First-principles data

Compound & Symmetry & Method & Remark & Result \\
\hline
Ni3Sb & P63/mmc & MACE-MPA-0 (machine-learned potential) & - & max. Γ phonon freq. (computed cell) 219.5 cm⁻¹ \\
CuSrLiCl₆ & P312 & r2SCAN & - & max. Γ phonon freq. (computed cell) 278.1 cm⁻¹; largest single-site spin moment (m_max) 0.820 Bohr magnetons \\
CuTaO3 & C2/m & MACE-MPA-0 (machine-learned potential) & - & max. Γ phonon freq. (computed cell) 885.1 cm⁻¹ \\
BaAg3Pb & Fmm2 & SevenNet-0 (machine-learned potential) & doubtful: it relaxed to a cell whose proportions differ from the given one's by over 8% & max. Γ phonon freq. (computed cell) 138.4 cm⁻¹ \\
AuCaSrSb & I4̄m2 & HSE06 & - & max. Γ phonon freq. (computed cell) 191.5 cm⁻¹; mixing energy relative to Sr₂AuSb and Ca₂AuSb in the Fm3̄m structure 12.79 meV per atom \\
BiSbTe₂Br₂ & Pm & LDA & - & max. Γ phonon freq. (computed cell) 177.4 cm⁻¹ \\
lithium chromite & P2/c & PET-OMat-S (machine-learned potential) & doubtful & max. Γ phonon freq. (computed cell) 615.6 cm⁻¹ \\
Te₂SeSO₈ & Cm & MACE-MPA-0 (machine-learned potential) & - & max. Γ phonon freq. (computed cell) 843.7 cm⁻¹ \\